Calculated properties

## CsNaTe [#129]
HSEsol results
theoretical band gap: 2.8 eV